First-principles data

According to PBEsol ΔSCF on HSE06 geometries, an O atom (bonded to 2 Al at 1.70 to 1.73 Å with an angle of 133°; 1.5 Å from the defect's centre; 4.9 Å into the amorphous Al2O3 from the interface at the Ga face (0001) of Al0.25Ga0.75N) at an O vacancy (charge +1; spin moment 1 μB; 4.8 Å into the amorphous Al2O3 from the interface at the Ga face (0001) of Al0.25Ga0.75N) in a stack of Al2O3 on Al0.25Ga0.75N(0001) (remark: atoms' shifts narrowly missed their lab check; one small model of the interface; the glass has partly ordered; atoms move off their sites) has an O 1s initial-state shift referenced to the same atom without the defect of 0.97 eV and a final-state component of the O 1s CLS vs. the same atom in the defect-free cell of -0.31 eV.

According to ωB97X-D3(BJ), gaseous MoCp(NH2)2 (name: diamido(cyclopentadienyl)molybdenum) (remark: a ground state's spin is unsure) has a shortest Mo–C bond length (central atom to ligand) of 2.361 Å, a longest Mo–C distance from the central atom to a ligand of 2.392 Å, a r(Mo-N) (center to ligand) of 1.989 Å, a Cg–Mo–N angle (Cg = Cp ring centroid) of 136 deg and a ∠N–Mo–N of 88 deg.

At the collision-limit rate theory on PBE0-D3(BJ)//ωB97X-D3(BJ) level, the vapor-phase conversion of TaF5 and AlCl3 into TaClF4 and AlCl2F by exchange of ligands (remark: not checked against measurements; no saddle was found, and the real rate may be far lower; the pair may be trapped as a complex) shows a log10 k∞ at 100 °C (upper limit, k∞ in cm³ molecule⁻¹ s⁻¹) of -10.0, a log10 k∞ at 200 °C (upper limit, k∞ in cm³ molecule⁻¹ s⁻¹) of -9.9, a log10 k∞ at 300 °C (upper limit, k∞ in cm³ molecule⁻¹ s⁻¹) of -9.8 and a log10 k∞ at 400 °C (upper limit, k∞ in cm³ molecule⁻¹ s⁻¹) of -9.7.

At the ωB97X-D3(BJ) level, the association complex formed by BBr3 and SiH3N(CH3)2 in the gas phase before they exchange ligands to yield BBr2N(CH3)2 and SiH3Br (spin multiplicity 1) shows a Si–Br separation for the bond created by the reaction of 3.18 Å and a Mayer bond order for the silicon–bromine bond established in the course of the reaction of 0.09.

According to HSE06 ΔSCF on r2SCAN+rVV10 geometries, an N atom (in a molecule with no bond to the surface; bonded to 2 C and Si; accepting an H bond from O; one of 2 alike) of intact adsorbed SiH(NMe2)3 on amorphous SiO2 surface with OH at an areal density of 4.1 nm⁻² (at a coverage of 0.69/nm²) (remark: its lab check passed, but had no case like this; one small patch, and a learned potential made the glass; the surface is metastable, as it has a lower form) has a BE(N 1s) relative to E_vac of the surface prior to adsorption (single-line experimental calibration) of 404.38 eV.

At the HSE06 hybrid DFT level, the Ti_{Si}–v_{Si} pair in 4H-carborundum (4H polytype, charge -2, spin 1, on the hexagonal site of Si and the quasi-cubic site of Si, about Cs symmetry, nucleus: C with 3 Si at 1.83 Å, with the most spin, mean of 2 alike) shows a ¹³C hyperfine A-tensor eigenvalue closest to zero of 39.1 MHz, a principal ¹³C hyperfine coupling constant of intermediate magnitude of 39.8 MHz, a largest-magnitude principal value of the ¹³C hyperfine tensor of 110 MHz and a part of the ¹³C hyperfine constant a_iso due to core-electron spin polarization of -26.8 MHz.

According to LC-ωPBE-D3(BJ)/SMD//B3LYP-D4 with no outer waters, the aqueous conversion of [Sc(OH)(H2O)5]²⁺ (octahedral, singlet) to [Sc(OH)(H2O)6]²⁺ (pentagonal bipyramidal, singlet) (balanced by liquid water) (remark: not checked against measurements) has a standard Gibbs energy difference (products − reactants) at 25 °C of 14.1 kJ/mol.

At the rev-vdW-DF2 level, CH3O on Mo(110) precovered with 1.7 ethylbenzene molecules per nm² (1.75 nm² cell, PhEt: ethylbenzene) (remark: this method missed its lab check on clean surfaces; the search may have missed a lower arrangement of the layer) shows an E_f [CH4(g)/H2O(g)/H2(g) reference] of -0.32 eV.

At the r2SCAN meta-GGA level, wurtzite GaN with B on 16.7% of the cation sites ((0001) film at +2% biaxial strain, one quasi-random Ga40B8N48 cell) (remark: not checked against measurements) shows a lattice parameter a of 3.138 Å and a c lattice parameter of 4.982 Å.

At the r2SCAN+rVV10 level, the removal of one surface atom as SiF4(g) on initially bare Si0.5Ge0.5(100), with buckled dimers (p(2×2)), after adsorbing 6.5 HF per nm² (simulation cell with a 1.23 nm² cross-section parallel to the surface) (remark: not checked against measurements; a rebuilt layer, which a real surface needn't reach; an upper bound; one random arrangement of the alloy) shows an energy required for removal at the least strongly held site found, any ligands being taken from the surface of 1.65 eV.

At the r2SCAN meta-GGA level, interstitial N in wurtzite GaN in P63mc (in its lowest form at each charge) (remark: not checked against measurements) shows a lowest principal elastic dipole moment at charge 0 (positive sign: defect expands the lattice) of 10.2 eV, a P2 (q = 0), elastic dipole tensor eigenvalue with P1 ≤ P2 ≤ P3 (positive for expansion) of 11.9 eV and a maximum eigenvalue of the elastic dipole tensor Pij for q = 0 (positive = expansive) of 22.3 eV.

According to rev-vdW-DF2, the reaction cyclo[C(CHCH2)CHCHCHCHCH]* + O* → cyclo[C(CHCH)CHCHCHCHCH]* + OH* on Ru(10-11) has a C-H bond length in the transition state (breaking bond) of 1.60 Å, a H–O distance in the transition state, forming bond of 1.30 Å, a TS imaginary mode frequency with a frozen slab (absolute value) of 1621 cm⁻¹, a q_Bader(ads) at the TS of -1.38 e and a zero-point energy correction to the forward activation energy of -0.14 eV.

At the DD-r2SCAN level, the Al_{Si}–Au_{Si} pair in diamond cubic elemental silicon (μ_tot(q = -1) = 1 μB, μ_tot(q = -2) = 0 μB) shows a ΔQ in the one-dimensional configuration coordinate diagram (-1/-2) of 2.17 amu^½ Å and a maximum atomic displacement between charge states -1 and -2 of 0.11 Å.

According to optB88-vdW//r2SCAN+rVV10, the reaction Ru(tmm)(CO)3 → Ru(tmm)(CO)2* + CO (Ru(tmm)(CO)3 = tricarbonyl(trimethylenemethane)ruthenium) at a full inhibitor layer of acetic acid (bound by AcOH + OH* → C2H3O2* + H2O; 4.5 per nm²) on hydroxylated monoclinic ZrO2 (-111) surface with a bridging OH density of 4.5 nm⁻² (cell footprint 1.33 nm²) (remark: not checked against measurements; from a constrained structure, not a true saddle) has a saddle-point energy relative to the isolated reactants of 2.65 eV, an activation barrier relative to the adsorbed state of 3.55 eV and an inhibitor-induced shift in transition-state energy (inhibited minus uninhibited surface, each at its best site) of 2.02 eV.

According to vdW-DF2, HexSH adsorbed on bare W(110) (molecularly adsorbed at 0.88 per nm²) (remark: the same calculation in r2SCAN+rVV10 missed its lab check; at best metastable, as a reacted form is lower in r2SCAN+rVV10) has an E_ads (negative for stable adsorption) of -1.25 eV.

According to r2SCAN ΔSCF, an O atom (of a hydroxyl; neighbours Zn at 2.05 Å (which has 4 O), Zn at 2.06 Å (4 O), Zn at 2.08 Å (5 O); H at 0.985 Å; 0.98 Å from the defect) at interstitial H (charge +1; as a hydroxyl; nearest metals Zn at 2.5 Å, Zn at 2.5 Å, Zn at 2.6 Å, Zn at 2.6 Å and Zn at 2.6 Å) in In-Zn-O in the amorphous phase (In:Zn at. ratio 1:3) (remark: a learned potential made the glass; includes a lasting rearrangement of the glass; without the cell's charged background, about 0.2 eV higher per unit of positive charge) has a ΔBE(O 1s) relative to the O mean in the defect-free film of 1.39 eV.

According to LAK on r2SCAN geometries, an O atom (neighbours Zn at 1.89 Å (which has 3 O), Zn at 1.99 Å (4 O), In at 2.22 Å (4 O), In at 2.35 Å (6 O); 2.11 Å from the defect) at an O vacancy holding one H (charge 0; as H on metal; the missing O was bonded to 2 In and 2 Zn; nearest metals In at 1.9 Å, In at 2.2 Å, Zn at 2.3 Å, Zn at 2.5 Å and In at 3.5 Å) in amorphous mixed oxide of indium, gallium and zinc in the atomic proportions 1:1:4 (remark: a learned potential made the glass; it may ionize in a larger cell; this form is never the stable one in HSE06) has a s-orbital spin population in the atom's PAW sphere of 0.005 electrons and an atomic p spin population (PAW sphere) of 0.066 electrons.

According to r2SCAN+rVV10, 4H-structured NaTaO3 (stress-free, space group Cc) (remark: not checked against measurements; the 4H hexagonal cell's phonons weren't tested) has a lattice constant along the shortest axis of 5.557 Å, a median of the lattice constants a, b and c of 5.592 Å, a max(a, b, c) of 9.607 Å, a cell volume per formula unit of 64.77 Å³ and a maximum atomic displacement from ideal positions of 1.19 Å.

According to r2SCAN meta-GGA, an O atom (neighbours Ga at 1.85 Å (which has 4 O), In at 2.12 Å (5 O), In at 2.15 Å (5 O); 3.63 Å from the defect) at an O vacancy holding two H (charge 0; as two H on metals; the missing O was bonded to 3 In and 1 Ga; nearest metals Ga at 1.7 Å, In at 2.1 Å, In at 2.3 Å, In at 2.6 Å and Zn at 3.4 Å) in amorphous InGaZnO4 (remark: not checked against measurements; a learned potential made the glass; with the core hole its sign may differ) has an initial-state O 1s core-level binding energy shift relative to the O average in the defect-free film of -0.06 eV and an initial-state oxygen 1s core-electron binding energy minus that of the same atom without the defect of -0.51 eV.

At the ωB97M(2)//PBE0-D3(BJ) level, the gas-phase reaction AlH2(iPr-amd) → AlH(iPr-amd) + H (iPr-amd: N,N'-diisopropylacetamidinate) (remark: not checked against measurements) shows a molar enthalpy of reaction at 298 K of 368.5 kJ/mol.

According to ωB97M-V/SMD//B3LYP-D4 with no outer waters, aqueous [MgF(H2O)5]⁺ (octahedral, singlet) has a magnesium–fluorine Wiberg bond order (WBO) of 0.12, a lowest Mg–O(H2O) WBI of 0.08 and a largest Mg–water Wiberg bond order of 0.09.

At the r2SCAN+rVV10 level, Pbcn-phase Hf0.5Zr0.5O2 with Ti substituting 6.25% of the cations (fully relaxed Hf15Zr15Ti2O64 supercell, one special quasi-random structure) shows a CN_eff(O) of 2.9 and an average bond length of O of 2.077 Å.

At the harmonic transition-state theory on optB88-vdW//rev-vdW-DF2 level, the reaction HBr* → Br* + H* on Mo/N-terminated β-Mo2N(001) (remark: the same calculation in rev-vdW-DF2 missed its lab check on barriers; the saddle is mainly another motion than the bond's breaking) shows a base-10 logarithm of the forward reaction rate constant in s⁻¹ at 200 °C of 12.5, a base-10 logarithm of the forward reaction rate constant in s⁻¹ at 300 °C of 12.5, a base-10 logarithm of the forward reaction rate constant in s⁻¹ at 400 °C of 12.6, a log10 of the reverse reaction rate per site in s⁻¹ at unit coverages and 300 °C of -6.4 and a base-10 logarithm of the reactive sticking coefficient at 300 °C of 0.0.

At the r2SCAN+rVV10 level, the reaction O-[C3H9Si]* + Hf(MeCp)2Me2 → O-Hf(MeCp)2Me* + [C3H9Si]Me (Hf(MeCp)2Me2 = dimethylbis(methylcyclopentadienyl)hafnium) at a full inhibitor layer of (dimethylamino)trimethylsilane (bound by SiMe3(NMe2) + H* → SiC3H9* + C2H7N; 2.5 per nm²), less one molecule per cell, on amorphous HfO2 with 6.7 OH per nm² (1.19 nm² cell) (remark: not checked against measurements; a higher saddle may lie on the way; an unconfirmed saddle; one patch of a glass that a learned potential made) shows a saddle-point energy relative to the isolated reactants of 2.30 eV and an activation barrier relative to the adsorbed state of 3.36 eV.